With rev-vdW-DF2, we obtain for the reaction chain-C6* → CCCC* + C2* on Mo(110) (chain-C6: a chain of bare carbon atoms) (remark: not checked against measurements) a ΔE_r (each adsorbed species calculated separately) of -0.87 eV.

Calculations on the reaction SiH2Cl2 → SiH2Cl* + Cl* (dissociative adsorption) on bare Ru(0001) (1.01 nm² cell) with rev-vdW-DF2//r2SCAN+rVV10 (remark: not checked against measurements; other bonds change too) yield a reaction energy from separated reactants to product of -3.47 eV.